Simulation summary

orthorhombic Cd₂ZnSe₃ (No. 44)
functional: DFT-r2SCAN
maximum directional lattice thermal conductivity at 300 K from the Boltzmann transport equation with r2SCAN: 5.99 W/m-K